* α-cristobalite SiO2(101) with a surface NH2 density of 4.9 nm⁻², etch step (*O)3Si(NH2) + HF(g) → (*O)2SiF(NH2) + *OH (HF breaking the Si-O back bond, with a neighbouring group of the surface as the proton's relay), simulation cell of 1.63 nm²: HSE06-D3(BJ)//r²SCAN+rVV10 (remark: not checked against measurements; the surface is metastable, as it has a lower form) adsorption energy ΔE_ads of the unreacted species (more negative = more strongly bound) -0.69 eV, E_rxn (product minus isolated reactants) -0.16 eV, energy change on forming the product from the separated reactants at the most favourable site identified -0.42 eV
* freestanding (001)-oriented Hf0.5Zr0.5O2 thin film 6 cation layers thick, cut from the ferroelectric orthorhombic Pca2_1 phase, P along c, Hf and Zr in alternate planes, 1×2 periodicity, 2 OH⁻ on the positive polar surface and 2 H⁺ on the negative polar surface, doping 2 In_Hf and 1 V_O per 53 Å², dopant sites in the top cation layer of the negative polar surface: r²SCAN on r²SCAN+rVV10 geometries (remark: not checked against measurements; includes a lasting rearrangement of the host) dopant solution energy per In atom, bixbyite In2O3 consumed and monoclinic HfO2 released -0.187 eV per In
* zinc-blende gallium monoarsenide (space group F-43m), pair made of a substitutional nitrogen impurity at the arsenic site and a substitutional selenium impurity at the arsenic site (N_As–Se_As), charge +1, Cs symmetry, local vibrational mode: the 2nd highest of 3: DFT-r2SCAN fractional contribution of the defect's nitrogen atom to the kinetic energy of the mode 0.94, vibration angle of the defect's N atom from a ⟨110⟩ direction 0 °
* gas-phase ligand-exchange reaction ZrF4 + SiH2I2 → ZrF3I + SiH2FI: CCSD(T)//ωB97X-D3(BJ) (remark: not checked against measurements; its basis overbinds saddles with such heavy atoms, so the barrier is probably too low) singlet TS enthalpy relative to isolated reactants (T = 298 K) 34.3 kJ/mol
* alpha-Al2O3 (space group R-3c), La on Al's site next to interstitial Cu, charge +3, spin 1, about C1 symmetry, nucleus: O with 4 Al at 1.89 to 2.16 Å and 1 Cu at 1.93 Å, 1.93 Å from the atom with the most spin: DD-PBE0 on HSE06 geometries ¹⁷O isotropic hyperfine coupling constant -19.4 MHz, electron–nuclear dipolar coupling constant T for ¹⁷O (A∥ = A_iso + 2T) -13.6 MHz, eQV_zz/h at the ¹⁷O nucleus -2.89 MHz, net spin within the atom's Voronoi cell 0.138 electrons
* HfO2(001) (monoclinic, aminated, 3.8 bridging NH2 + 3.8 bridging OH per nm²), C atom (in C8H25HfN4; bonded to 3 H and N; one of 8 alike) of reacted Hf(NMe2)4 (turned into C8H25HfN4 (with H from the slab, on N and O)), coverage 0.95 × 10¹⁴ cm⁻²: r²SCAN+rVV10 (remark: the surface is metastable, as it has a lower form; other products may be lower) shortest C–H bond 1.09 Å, longest C–H bond length 1.10 Å, r(C-N) 1.46 Å, z − z(top heavy atom of the adsorbate-free surface) 2.0 Å
* elementary reaction TiCl4* → TiCl3* + Cl* on the Si-terminated (111) surface of C54-phase TiSi2 at a preadsorbed H coverage of 17.6 nm⁻², in-plane cell area 1.36 nm²: optB88-vdW//rev-vdW-DF2 (remark: the same calculation in rev-vdW-DF2 missed its lab check on clean surfaces' barriers; the layer has a lower arrangement that the search missed; the barrier may be too high, as the path starts above the reactants' lowest state; the surface itself rearranges; the search may have missed a lower arrangement of the layer; may include a further rebuilding of the surface) energy of the activated complex relative to the reactant in the gas phase 0.26 eV
* tetragonal ZrSiO4 (zirconium(IV) silicate) (space group I41/amd), pair made of a substitutional fluorine impurity at the oxygen site and a vacancy on the oxygen sublattice (F_O–V_O), charge 0, spin 1/2, about Cs symmetry, nucleus: Zr with 7 O at 2.08 to 2.29 Å and 1 F at 2.09 Å, 4.37 Å from the atom with the most spin: PBEsol on HSE06 geometries (remark: not checked against measurements; this charge is never the stable one) ⁹¹Zr quadrupole coupling constant CQ -20.6 MHz
* the gas-phase ligand exchange Rh(C2H4)2(acac) + AlCl3 → Rh(C2H4)2Cl + Al(acac)Cl2, acac: acetylacetonate: r²SCAN-D4//ωB97X-D3(BJ) (remark: not checked against measurements) ΔHTS (298 K, singlet, step 2 of 2, vs. separated reactants) -135.3 kJ/mol
* Ga DB (N_3 back-bonds) with added O, SiO2 on polar GaN, near-interface, in the GaN, 0.7 Å away from interface 1 with SiO2, gallium face (0001): HISS (remark: one site in one model; the site was built around H, so may be tight; a lower structure may be missing; the passivant also bonds to other atoms; not checked against measurements) binding energy of O relative to a free O atom (positive if bound), charge state +1 before and after binding 1.84 eV, binding energy of O relative to a free O atom (positive if bound), charge state 0 before and after binding 4.01 eV, binding energy of O relative to a free O atom (positive if bound), charge state -1 before and after binding 6.84 eV, binding energy relative to an isolated O atom (positive if bound) with the Fermi level at the valence band maximum of GaN 1.84 eV, O binding energy Eb (free-atom reference, positive if bound, EF at GaN midgap) 3.00 eV, oxygen binding energy referenced to the isolated atom in the n-type limit (Fermi energy at the CBM of GaN, positive if favorable) 6.48 eV
* ordered Hf0.5Zr0.5O2 (space group Pc), pair made of a substitutional scandium impurity at the hafnium site and interstitial hydrogen (Sc_Hf–H_i), ferroelectric orthorhombic phase with alternating (001) planes of Hf and Zr, q = +1, S = 1/2, near-C1 symmetry: DD-PBE0 on HSE06 geometries integrated spin density summed over all H sites 0.00 electrons, integrated spin density summed over all Hf sites -0.01 electrons, integrated spin density summed over all O sites 1.04 electrons, integrated spin density summed over all Sc sites -0.01 electrons, integrated spin density summed over all Zr sites -0.02 electrons
* amorphous InGaZnO4 quenched at 3 K/ps, O atom (bonded to 1 Ga and 2 Zn at 1.81 to 2.04 Å), melt-quench model no. 6, without defects: HSE06 on r²SCAN geometries (remark: such values missed their lab check; a learned potential made the glass) ¹⁷O quadrupolar coupling constant C_Q -6.02 MHz
* elementary step MoI4* + SiH3* → MoI3* + SiH3I* on Si-terminated Mo5Si3(110): harmonic transition-state theory on RPBE//rev-vdW-DF2 (remark: only an estimate, as no saddle converged) log₁₀(k1/s⁻¹), forward step, per site with θ = 1 for each adsorbed reactant, T = 200 °C -1.5, log₁₀(k1/s⁻¹), forward step, per site with θ = 1 for each adsorbed reactant, T = 300 °C 0.9, log₁₀(k1/s⁻¹), forward step, per site with θ = 1 for each adsorbed reactant, T = 400 °C 2.6, log10 of the reverse reaction rate per site in s⁻¹ at unit coverages and 300 °C -8.3
* fluorine substituting for oxygen in amorphous indium gallium zinc oxide (In:Ga:Zn = 3:1:2), mean over 3 sites with 3 In around the defect's anion, Fermi level at the conduction band minimum, against ½F2 and ½O2: DFT-HSE06 (remark: a learned potential made the glass; not checked against measurements; some sites trap no further electrons) formation energy at charge +1 -0.83 eV
* anatase titanium(IV) oxide, substitutional nickel impurity at the titanium site (Ni_Ti), spin magnetic moments of 0 and 1 μB in charge states 0 and -1, respectively: HISS (remark: the same atoms are lower as another defect; such barriers missed their lab check, and real ones can be far lower) electron capture barrier from Marcus theory (initial charge state 0) 1.04 eV
* hydroxyl-terminated wurtzite ZnO(0001) with bridging OH at a surface density of 5.6 nm⁻², surface O atom (bonded to H and Zn; accepting an H bond from O; 0.2 Å above the adsorbate-free surface's top heavy atom) beside the adsorbed product of the step O-H* + SnBr4 → O-SnBr3* + HBr, coverage 0.92 × 10¹⁴ cm⁻²: PBEsol ΔSCF on r²SCAN+rVV10 geometries (remark: its lab check passed, but had no case like this; the slab has an unscreened polarization field; the slab's own field lowers the top's lines by roughly 0.2 eV against the substrate's; the product may have lower forms) binding energy Eb of the oxygen 1s level with respect to the vacuum level of the surface without adsorbates (calibrated to one measured line) 534.37 eV, ΔBE(O 1s) vs. the substrate peak 0.84 eV